Computed values

Compound; Space group; Case; Method; Remark; Result
HfZrNbN3; P3m1; +4.5% uniaxial strain along [0001]; DFT-PBEsol; -; "density of states within about 0.2 eV of the Fermi level 0.343 states/eV per atom; uniaxial stress, positive in tension 14.80 GPa"
Mg2AuAg; Fm-3m; +1.5% biaxial strain in the (111) plane; DFT-PBE; -; "density of states within about 0.2 eV of the Fermi level 0.281 states/eV per atom; mean Fermi velocity 12.41 10⁵ m/s; mean in-plane stress, positive in tension 2.095 GPa"
Pb₂Ir₃Se₂; R3̄m; -; r²SCAN+rVV10; -; density of states within about 0.2 eV of the Fermi level 0.268 states/eV per atom
SiC (silicon carbide); P6̄m2; -; GFN1-xTB (tight binding); -; "density of states within about 0.2 eV of the Fermi level 0.405 states/eV per atom; mean Fermi velocity 5.678 10⁵ m/s; energy relative to the Cm structure 1143 meV/atom"
NiPtCo₂; Cmmm; -; vdW-DF-C09; -; "density of states within about 0.2 eV of the Fermi level 1.125 states/eV per atom; mean Fermi velocity 3.195 10⁵ m/s; spin polarisation near the Fermi level -66.79 %; largest spin moment on one atom 1.632 μB"
CuC₂N₂Te₂; C2/m; -; r²SCAN+rVV10; -; density of states within about 0.2 eV of the Fermi level 0.106 states/eV per atom
Os (osmium); P6₃/mmc; uniaxial [112̄0] strain of -2%; DFT-PBE; -; "density of states within about 0.2 eV of the Fermi level 0.574 states/eV per atom; mean Fermi velocity 8.031 10⁵ m/s"
Hg₂Pb₃Te₅; C2/m; -; DFT-r2SCAN; doubtful; density of states within about 0.2 eV of the Fermi level 0.216 states/eV per atom